Simulation summary

Crystal  Symmetry  Method  Result
rubidium lanthanum manganese oxide (RbLa2Mn2O7)  I4/mmm  phonons alone in PBEsol, with the spins held in order, at 300 K  phonon-limited electrical resistivity at 300 K 222.61 μΩ cm; phonon-limited electron MFP at 300 K 2.6 nm
Ca30FeVO32  P4/mmm  r²SCAN+U  modulus of rigidity (G) 82 GPa; Young's modulus 200 GPa